When CsCaMnCl5 (C2/c) is calculated with r2SCAN with spin–orbit coupling, the local orbital moment on Mn with [1 0 0.28] as the spin quantisation axis is 0.005 μ_B and the m_orb(Mn) for M ∥ b is 0.004 μ_B.
When PdV4Te8 (R-3m) is calculated with r2SCAN with spin–orbit coupling, the Pd orbital magnetic moment (spin quantization axis along a) is 0.048 μ_B.